Computed values

Q: What does r2SCAN give for triclinic Cd$_3$GeO$_4$ [P1] (remark: doubtful: a label or description may not fit the structure that was computed)?
A: The mean first-shell distance at the Cd site is 2.209 Å.

Q: What does PBEsol give for SnCd5S3Te3 [Cm]?
A: The mean first-shell distance at the Cd site is 2.841 Å.